Simulation summary

We ran DFT-PBEsol on IrRh2Pt (I-4m2) and found that its density of states within about 0.2 eV of the Fermi energy is 1.281 states/eV per atom, its mean Fermi speed is 4.245 10⁵ m/s, its VRH shear modulus G is 170.8 GPa, its Hill Young's modulus EH is 434.5 GPa, its single-crystal elastic constant C11 is 495.9 GPa and its single-crystal elastic constant C12 is 225.1 GPa.

When Pd3Ir (Pm-3m, No. 221) is calculated with MS2, the density of states within about 0.2 eV of the Fermi energy is 1.281 states/eV per atom and the mean Fermi speed is 3.789 10⁵ m/s.

When In5N3As2 (R3m, No. 160) is calculated with rev-vdW-DF2, the density of states within about 0.2 eV of the Fermi energy is 0.162 states/eV per atom.

We ran SCAN on Ga2AlBSb4 (P3m1) and found that its density of states within about 0.2 eV of the Fermi energy is 0.039 states/eV per atom.

When Ag2Cu3Ni (P-3m1, No. 164) (+2% uniaxial strain along [0001], other dimensions held) is calculated with DFT (LDA), the density of states within about 0.2 eV of the Fermi energy is 0.479 states/eV per atom.

When CuIrAg (P4/nmm, No. 129) is calculated with HISS+SOC, the density of states within about 0.2 eV of the Fermi energy is 0.270 states/eV per atom.

We ran DFT (r2SCAN) on 4H-Au (P63/mmc) and found that its density of states within about 0.2 eV of the Fermi energy is 0.276 states/eV per atom and its mean Fermi speed is 13.96 10⁵ m/s.

When In3Pd2 (P-3m1, No. 164) (+1% uniaxial strain along [11-20]) is calculated with hybrid DFT (HSE06), the density of states within about 0.2 eV of the Fermi energy is 0.233 states/eV per atom, the strain energy Es is 0.559 meV/atom and the uniaxial stress (+ tensile, − compressive) is 1.048 GPa.

When Sn2HfTe6 (P-3m1, No. 164) is calculated with rVV10, the density of states within about 0.2 eV of the Fermi energy is 0.522 states/eV per atom.

When AgNi2Pt3 (P4/mmm, No. 123) is calculated with PBEsol+SOC, the density of states within about 0.2 eV of the Fermi energy is 1.302 states/eV per atom, the maximum local spin moment is 0.589 Bohr magnetons and the maximum absolute local orbital moment is 0.072 Bohr magnetons.

We ran MS-B86bl on Pt2TaMg (P4/mmm, No. 123) and found that its density of states within about 0.2 eV of the Fermi energy is 0.358 states/eV per atom and its mean Fermi speed is 6.820 10⁵ m/s.

We ran optB88-vdW on YIrP (P-62m) and found that its density of states within about 0.2 eV of the Fermi energy is 0.470 states/eV per atom.

When Mo2Ag2Cu (I4mm) (at 8 GPa) is calculated with DFT (r2SCAN), the density of states within about 0.2 eV of the Fermi energy is 0.619 states/eV per atom.

We ran DFT-PBEsol on Lu3SnC (Pm-3m) and found that its density of states within about 0.2 eV of the Fermi energy is 0.388 states/eV per atom, its direction-averaged Drude plasma frequency is 3.400 eV and its directionally averaged resistivity–mean free path product is 20.66 10⁻¹⁶ Ω m².

We ran DFT (LDA) on Sc2CS (R-3m) (on the lattice of Sc2NS) and found that its density of states within about 0.2 eV of the Fermi energy is 0.091 states/eV per atom.

We ran hybrid DFT (HSE06) on PdCuSb2 (P-3m1) (on the lattice of PdAuSb2) and found that its density of states within about 0.2 eV of the Fermi energy is 0.341 states/eV per atom and its mean Fermi speed is 7.964 10⁵ m/s.

We ran r2SCAN+SOC on A15 SnMo3 (+1.6% biaxial strain in the (110) plane, other dimensions held) and found that its density of states within about 0.2 eV of the Fermi energy is 0.585 states/eV per atom, its strain energy Es is 13.44 meV/atom and its half-trace of the in-plane stress tensor (compression negative) is 7.806 GPa.

When In3Te4 (R-3m, No. 166) (-1% biaxial strain in the (0001) plane) is calculated with rVV10, the density of states within about 0.2 eV of the Fermi energy is 0.266 states/eV per atom, the strain energy Es is 1.206 meV/atom and the half-trace of the in-plane stress tensor (compression negative) is -0.641 GPa.

We ran DFT (r2SCAN) on Ag2NiLa3 (P4/mmm, No. 123) and found that its density of states within about 0.2 eV of the Fermi energy is 0.936 states/eV per atom, its VRH shear modulus G is 7.89 GPa, its Hill Young's modulus EH is 22.63 GPa, its single-crystal elastic constant C11 is 74.28 GPa, its single-crystal elastic constant C12 is 44.26 GPa and its single-crystal elastic constant C13 is 50.66 GPa.

We ran DFT (r2SCAN) on InMnV (I4mm, No. 107) and found that its density of states within about 0.2 eV of the Fermi energy is 0.967 states/eV per atom and its mean Fermi speed is 2.387 10⁵ m/s.

We ran DFT (r2SCAN) on GaCdZn2Sr (I4mm, No. 107) and found that its density of states within about 0.2 eV of the Fermi energy is 0.412 states/eV per atom, its direction-averaged Drude plasma frequency is 5.672 eV, its Drude ħω_p (ab-plane component) is 5.522 eV, its ħω_p,c is 5.961 eV, its directionally averaged resistivity–mean free path product is 12.94 10⁻¹⁶ Ω m² and its basal-plane ρλ is 12.50 10⁻¹⁶ Ω m².

When LuAuGe (P63mc) (-1% uniaxial strain along [1-100]) is calculated with DFT-PBEsol, the density of states within about 0.2 eV of the Fermi energy is 0.205 states/eV per atom, the direction-averaged Drude plasma frequency is 1.681 eV, the directionally averaged resistivity–mean free path product is 81.87 10⁻¹⁶ Ω m², the strain energy Es is 0.713 meV/atom and the uniaxial stress (+ tensile, − compressive) is -1.185 GPa.

When ZnIrBa2N (P4/mmm, No. 123) (+2% uniaxial strain along [110], other dimensions held) is calculated with N12, the density of states within about 0.2 eV of the Fermi energy is 0.489 states/eV per atom, the strain energy Es is 1.532 meV/atom and the uniaxial stress (+ tensile, − compressive) is 1.132 GPa.

We ran r2SCAN+SOC on HfTiIr4Zn2 (P4/mmm) and found that its density of states within about 0.2 eV of the Fermi energy is 0.110 states/eV per atom.